DFT results

Calculations on the reaction Al* + TiF4(g) → [1 Ti in Al's place, with 1 F adsorbed]* + AlF3(g) at a top Al atom (originally bonded to 3 O) on bare a-Al2O3 (surface unit cell of 1.11 nm²) with r2SCAN+rVV10 (remark: not checked against measurements; one patch of a glass that a learned potential made) yield a conversion energy ΔE_conv of -0.67 eV. Calculations on the reaction Zn* + NbF5(g) → [1 Nb in Zn's place, with 3 F adsorbed]* + ZnF2(g) at a top Zn atom (originally bonded to 3 O) on wurtzite-type ZnO(10-10), clean surface (surface unit cell of 1.34 nm²) with ωB97M-V//r2SCAN+rVV10 (remark: not checked against measurements) yield a conversion energy ΔE_conv of -0.58 eV. With rev-vdW-DF2//r2SCAN+rVV10, we obtain for the reaction Hf* + TiF4(g) → [1 Ti in Hf's place]* + HfF4(g) at a top Hf atom (originally bonded to 5 O) on bare a-HfO2 (surface unit cell of 1.19 nm²) (remark: not checked against measurements; one patch of a glass that a learned potential made) a conversion energy ΔE_conv of 0.43 eV. With rev-vdW-DF2//r2SCAN+rVV10, we obtain for the reaction Y* + HfCl4(g) → [1 Hf in Y's place, with 1 Cl adsorbed]* + YCl3(g) at a top Y atom (originally bonded to 5 O) on bare bixbyite Y2O3(111) (1.94 nm² cell) (remark: not checked against measurements) a conversion energy ΔE_conv of -1.72 eV. Calculations on the reaction Ni* + TiF4(g) → [1 Ti in Ni's place, with 2 F adsorbed]* + NiF2(g) at a top Ni atom (originally bonded to 5 O) on clean NiO(100) (surface unit cell of 1.38 nm²) with HSE06-D3(BJ)//r2SCAN+rVV10 (remark: not checked against measurements) yield a conversion energy ΔE_conv of 1.54 eV. With RPBE//r2SCAN+rVV10, we obtain for the reaction Ti* + SiCl4(g) → [1 Si in Ti's place]* + TiCl4(g) at a top Ti atom (originally bonded to 5 O) on pristine rutile TiO2(110) (surface unit cell of 1.15 nm²) (remark: not checked against measurements; sensitive to the slab's thickness) a conversion energy ΔE_conv of -0.36 eV. Calculations on the reaction La* + WF6(g) → [1 W in La's place, with 3 F adsorbed]* + LaF3(g) at a top La atom (originally bonded to 6 O) on clean hexagonal La2O3(0001) surface (surface unit cell of 1.20 nm²) with r2SCAN+rVV10 (remark: not checked against measurements) yield a conversion energy ΔE_conv of -3.74 eV. Calculations on the reaction Zr* + SnCl4(g) → [1 Sn in Zr's place]* + ZrCl4(g) at a top Zr atom (originally bonded to 6 O) on clean m-ZrO2(-111) (surface unit cell of 1.33 nm²) with HSE06-D3(BJ)//r2SCAN+rVV10 (remark: not checked against measurements) yield a conversion energy ΔE_conv of 2.04 eV. Calculations on the reaction Co* + WF6(g) → [1 W in Co's place, with 4 F adsorbed]* + CoF2(g) at a top Co atom (originally bonded to 5 O) on bare CoO(100) (1.42 nm² cell) with RPBE//r2SCAN+rVV10 (remark: not checked against measurements; its electronic state is in doubt; the new atom lies far from the old one's site) yield a conversion energy ΔE_conv of -0.30 eV. With rev-vdW-DF2//r2SCAN+rVV10, we obtain for the reaction Mg* + HfCl4(g) → [1 Hf in Mg's place, with 2 Cl adsorbed]* + MgCl2(g) at a top Mg atom (originally bonded to 5 O) on bare MgO(100) (1.41 nm² cell) (remark: not checked against measurements) a conversion energy ΔE_conv of -0.91 eV. Calculations on the reaction Sn* + WCl6(g) → [1 W in Sn's place, with 2 Cl adsorbed]* + SnCl4(g) at a top Sn atom (originally bonded to 5 O) on bare rutile SnO2(110) (1.29 nm² cell) with rev-vdW-DF2//r2SCAN+rVV10 (remark: not checked against measurements; sensitive to the slab's thickness) yield a conversion energy ΔE_conv of -2.81 eV. Calculations on the reaction Ca* + WF6(g) → [1 W in Ca's place, with 4 F adsorbed]* + CaF2(g) at a top Ca atom (originally bonded to 5 O) on bare CaO(100) (1.37 nm² cell) with rev-vdW-DF2//r2SCAN+rVV10 (remark: not checked against measurements) yield a conversion energy ΔE_conv of -3.50 eV. With rev-vdW-DF2//r2SCAN+rVV10, we obtain for the reaction Fe* + NbF5(g) → [1 Nb in Fe's place, with 2 F adsorbed]* + FeF3(g) at a top Fe atom (originally bonded to 5 O) on pristine α-Fe2O3(01-12) (surface unit cell of 1.35 nm²) (remark: not checked against measurements) a conversion energy ΔE_conv of 0.81 eV. Calculations on the reaction Cu* + NbF5(g) → [1 Nb in Cu's place, with 3 F adsorbed]* + CuF2(g) at a top Cu atom (originally bonded to 3 O) on clean CuO(111) (surface unit cell of 1.39 nm²) with rev-vdW-DF2//r2SCAN+rVV10 (remark: not checked against measurements; its electronic state is in doubt; r2SCAN+rVV10 distorts this crystal's cell) yield a conversion energy ΔE_conv of 1.91 eV. With RPBE//r2SCAN+rVV10, we obtain for the reaction In* + BCl3(g) → [1 B in In's place]* + InCl3(g) at a top In atom (originally bonded to 5 O) on bare bixbyite In2O3(111) (1.78 nm² cell) (remark: not checked against measurements) a conversion energy ΔE_conv of -0.33 eV. With rev-vdW-DF2//r2SCAN+rVV10, we obtain for the reaction Si* + 2 B(CH3)3(g) → [2 B in Si's place, with 2 CH3 adsorbed]* + Si(CH3)4(g) at a top Si atom (originally bonded to 4 O) on amorphous SiO2 with 1.4 free OH per nm² (1.45 nm² cell) (remark: not checked against measurements; a state may be metastable; one patch of a glass that a learned potential made; the site is in a strained three-membered ring; the surface is metastable, as it has a lower form) a conversion energy ΔE_conv of -2.36 eV.